Simulation summary

ilmenite-type MgGeO3 [R-3]
functional: DFT (r2SCAN)
density ρ: 4.96 g/cm^3
energy relative to competing phases: 9 meV atom⁻¹
atomisation energy per atom: 5.16 eV/atom
measured: density = 4.97 g/cm³ (ilmenite)

Sc2BiSe [P-6m2]
functional: r2SCAN+rVV10
volume: 24 A^3/atom

AuAlSe2 [I-42d]
functional: r2SCAN+rVV10
calculated smallest direct gap: 0.62 eV

In3AsTe6 [P-1]
functional: r2SCAN+rVV10
calculated bandgap energy: 0.6 eV

La3SiN [Pnma]
functional: DFT (r2SCAN)
maximum local moment m_max: 0.07 μB
saturation magnetization: 0.06 T
spin polarization ratio at the Fermi energy (absolute value): 6 %

Y3Pd2In3 [P-62m]
functional: DFT (r2SCAN)
density ρ: 7.32 g/cm^3
energy relative to competing phases: 26 meV atom⁻¹
atomisation energy per atom: 4.29 eV/atom
electronic density of states at the Fermi level N(E_F): 0.53 per eV per atom

Zn2SiTe4 [I-4], temperature: 300
functional: DFT (r2SCAN)
maximum directional lattice thermal conductivity at 300 K from the Boltzmann transport equation with r2SCAN: 5.89 W m⁻¹ K⁻¹
r2SCAN-BTE orientationally averaged lattice thermal conductivity at 300 K in the isotopically pure limit: 5.51 W m⁻¹ K⁻¹
Γ_4ph/Γ_total of heat-carrying phonons at 300 K (r2SCAN, BTE): 7.0 %
cutoff MFP giving half of the total lattice thermal conductivity at 300 K by the BTE with the r2SCAN meta-GGA: 81.0 nm
κ_L along a at 300 K (BTE, r2SCAN): 5.89 W m⁻¹ K⁻¹
κ_lat,b (300 K, BTE, r2SCAN): 5.89 W m⁻¹ K⁻¹

CaAgSn [P-6m2]
functional: DFT (r2SCAN)
magnetic moment: 0.0 μB per atom